Computed values

Task: estimate the PBEsol (partly with r2SCAN force constants) + T-matrix and Boltzmann transport result for an interstitial Mn atom (Mn_{i}) in 4H-silicon carbide (4H phase, defects with charge +1, ignoring phonon scattering by free carriers, mean over crystal directions) (remark: the same calculation in r2SCAN missed its lab check on dopants that give free carriers; the defect's scattering is probably a little low).
Answer: κ_lat(300 K) at a defect concentration of 1×10¹⁷ cm⁻³ 425 W m⁻¹ K⁻¹, lattice thermal conductivity at 300 K for a defect concentration of 1 × 10¹⁸ cm⁻³ 418 W m⁻¹ K⁻¹, lattice thermal conductivity (LTC) with 1 × 10^19 defects/cm^3 at T = 300 K 369 W m⁻¹ K⁻¹, lattice thermal conductivity at 300 K for a defect concentration of 1 × 10²⁰ cm⁻³ 211 W m⁻¹ K⁻¹ and lattice thermal conductivity (LTC) with 1 × 10^21 defects/cm^3 at T = 300 K 81.6 W m⁻¹ K⁻¹

Task: estimate the HSE06 (partly with r2SCAN force constants) + T-matrix and Boltzmann transport result for C substituting for N (CN) in beta-silicon nitride (N 2c site on the threefold axis, -1 charge state, free-carrier scattering neglected, defect concentration 1 × 10²⁰ cm⁻³, directionally averaged) (remark: the same calculation in r2SCAN missed its lab check on dopants that give free carriers; the defect's scattering is probably a little low; the change in the bonds probably reaches beyond the atoms calculated; this method makes the pure crystal's conductivity far too high).
Answer: lattice thermal conductivity at 300 K with a boundary scattering length of 20 nm 23.9 W m⁻¹ K⁻¹, lattice thermal conductivity at 300 K with a boundary scattering length of 100 nm 59.9 W m⁻¹ K⁻¹ and lattice thermal conductivity at 300 K with a boundary scattering length of 1000 nm 124 W m⁻¹ K⁻¹

Task: estimate the PBEsol (partly with r2SCAN force constants) + T-matrix and Boltzmann transport result for a substitutional Zn atom (ZnC) in cubic diamond (carbon) (charge state +1, 3 unpaired electrons, free-carrier scattering neglected) (remark: the same calculation in r2SCAN missed its lab check on dopants that give free carriers; leaves out scattering by the defect's spin or reorientation; from a small supercell, whose images affect the defect strongly).
Answer: κ_lat(300 K) at a defect concentration of 1×10¹⁷ cm⁻³ 2290 W m⁻¹ K⁻¹, lattice thermal conductivity at 300 K for a defect concentration of 1 × 10¹⁸ cm⁻³ 2150 W m⁻¹ K⁻¹, lattice thermal conductivity (LTC) with 1 × 10^19 defects/cm^3 at T = 300 K 1560 W m⁻¹ K⁻¹ and lattice thermal conductivity at 300 K for a defect concentration of 1 × 10²⁰ cm⁻³ 592 W m⁻¹ K⁻¹

Q: What does PBEsol (partly with r2SCAN force constants) + T-matrix and Boltzmann transport give for vanadium substituting for Ga in indium gallium zinc oxide (ZnInGaO4) (#160) (ordered structure, charge state +2, phonon-carrier scattering neglected, defect concentration 1×10²⁰ cm⁻³, directionally averaged) (remark: the same calculation in r2SCAN missed its lab check on dopants that give free carriers; the real, disordered material conducts heat much less well)?
A: The lattice thermal conductivity at 300 K with defect scattering from the mass difference only is 23.1 W m⁻¹ K⁻¹.

Q: What does r2SCAN + T-matrix and Boltzmann transport give for Hf substituting for Al (HfAl) in aluminum nitride (AlN) (defect charge +1, conc. 1E20 cm-3, w/o free-carrier scattering, directional avg.) (remark: this method missed its lab check on dopants that give free carriers)?
A: The lattice thermal conductivity at 300 K with defect scattering from the mass difference only is 123 W m⁻¹ K⁻¹.

Q: What does HSE06 (partly with r2SCAN force constants) + T-matrix and Boltzmann transport give for Hg on Ga's site in wurtzite GaN (P63mc) (charge -1, no free-carrier scattering, averaged over directions) (remark: the same calculation in r2SCAN missed its lab check on dopants that give free carriers; the defect's scattering is probably a little low; from a small supercell, whose images affect the defect strongly)?
A: The κ_lat(300 K) at a defect concentration of 1×10¹⁷ cm⁻³ is 237 W m⁻¹ K⁻¹, the lattice thermal conductivity at 300 K for a defect concentration of 1 × 10¹⁸ cm⁻³ is 224 W m⁻¹ K⁻¹, the lattice thermal conductivity (LTC) with 1 × 10^19 defects/cm^3 at T = 300 K is 182 W m⁻¹ K⁻¹, the lattice thermal conductivity at 300 K for a defect concentration of 1 × 10²⁰ cm⁻³ is 93.8 W m⁻¹ K⁻¹ and the lattice thermal conductivity (LTC) with 1 × 10^21 defects/cm^3 at T = 300 K is 29.3 W m⁻¹ K⁻¹.

Q: What does r2SCAN + T-matrix and Boltzmann transport give for Ni on Ga's site in beta-Ga2O3 (C2/m) (octahedral Ga site, charge -1, 2 unpaired electrons, no free-carrier scattering, 1e20 defects/cm³, averaged over directions) (remark: this method missed its lab check on dopants that give free carriers; the defect's scattering is probably a little low; leaves out scattering by the defect's spin or reorientation)?
A: The lattice thermal conductivity at 300 K with a boundary scattering length of 20 nm is 5.97 W m⁻¹ K⁻¹, the lattice thermal conductivity at 300 K with a boundary scattering length of 100 nm is 9.86 W m⁻¹ K⁻¹ and the lattice thermal conductivity at 300 K with a boundary scattering length of 1000 nm is 15.0 W m⁻¹ K⁻¹.

Task: estimate the r2SCAN + T-matrix and Boltzmann transport result for Cr substituting for Al (CrAl) in corundum (aluminium oxide) (1×10^20 uncharged defects per cm³, each with 3 unpaired electrons, mean over directions) (remark: this method missed its lab check; leaves out scattering by the defect's spin or reorientation).
Answer: lattice thermal conductivity at 300 K with defect scattering from the mass difference only 37.0 W m⁻¹ K⁻¹ and LTC at 300 K with the defect modelled solely by changes in interatomic force constants 38.5 W m⁻¹ K⁻¹

Task: estimate the r2SCAN + T-matrix and Boltzmann transport result for P on B's site in cubic BAs (F-43m) (neutral) (remark: this method missed its lab check; rough, as it's largely extrapolated to long waves; rough, as its electronic state depends on the k-points).
Answer: lattice thermal conductivity (LTC) with 1 × 10^21 defects/cm^3 at T = 300 K 22.5 W m⁻¹ K⁻¹

Q: What does r2SCAN + T-matrix and Boltzmann transport give for V_O in bixbyite indium sesquioxide (#206) (electrically neutral, 1x10^20 defects/cc) (remark: this method missed its lab check; a lower structure may have been missed; this charge state may not be the stable one)?
A: The lattice thermal conductivity at 300 K with a boundary scattering length of 20 nm is 3.25 W m⁻¹ K⁻¹, the lattice thermal conductivity at 300 K with a boundary scattering length of 100 nm is 4.80 W m⁻¹ K⁻¹ and the lattice thermal conductivity at 300 K with a boundary scattering length of 1000 nm is 7.55 W m⁻¹ K⁻¹.

Q: What does PBEsol (partly with r2SCAN force constants) + T-matrix and Boltzmann transport give for Al substituting for In (AlIn) in indium(III) arsenide (InAs) (electrically neutral, 1x10^20 defects/cc) (remark: the same calculation in r2SCAN missed its lab check; the host's gap nearly or wholly closes in this functional)?
A: The lattice thermal conductivity at 300 K with defect scattering from the mass difference only is 16.8 W m⁻¹ K⁻¹ and the LTC at 300 K with the defect modelled solely by changes in interatomic force constants is 18.7 W m⁻¹ K⁻¹.

Task: estimate the HSE06 (partly with r2SCAN force constants) + T-matrix and Boltzmann transport result for N substituting for O (NO) in magnesia (MgO) (1×10²⁰ cm⁻³ of defects in the -1 charge state, neglecting phonon-carrier scattering) (remark: the same calculation in r2SCAN missed its lab check on dopants that give free carriers; the defect's scattering is probably a little low).
Answer: LTC at 300 K with the defect modelled solely by changes in interatomic force constants 51.9 W m⁻¹ K⁻¹

Q: What does HSE06 (partly with r2SCAN force constants) + T-matrix and Boltzmann transport give for a substitutional Al atom (AlSi) in silicon (Si) (-1 charge state, excluding phonon scattering by free carriers) (remark: the same calculation in r2SCAN missed its lab check on dopants that give free carriers)?
A: The κ_lat(300 K) at a defect concentration of 1×10¹⁷ cm⁻³ is 174 W m⁻¹ K⁻¹, the lattice thermal conductivity at 300 K for a defect concentration of 1 × 10¹⁸ cm⁻³ is 173 W m⁻¹ K⁻¹, the lattice thermal conductivity (LTC) with 1 × 10^19 defects/cm^3 at T = 300 K is 169 W m⁻¹ K⁻¹, the lattice thermal conductivity at 300 K for a defect concentration of 1 × 10²⁰ cm⁻³ is 143 W m⁻¹ K⁻¹ and the lattice thermal conductivity (LTC) with 1 × 10^21 defects/cm^3 at T = 300 K is 86.9 W m⁻¹ K⁻¹.

Task: estimate the r2SCAN + T-matrix and Boltzmann transport result for interstitial Cu in zinc-blende BP (F-43m) (charge +1, no free-carrier scattering, 1e20 defects/cm³) (remark: this method missed its lab check on dopants that give free carriers).
Answer: lattice thermal conductivity at 300 K with a boundary scattering length of 20 nm 29.4 W m⁻¹ K⁻¹, lattice thermal conductivity at 300 K with a boundary scattering length of 100 nm 71.1 W m⁻¹ K⁻¹ and lattice thermal conductivity at 300 K with a boundary scattering length of 1000 nm 121 W m⁻¹ K⁻¹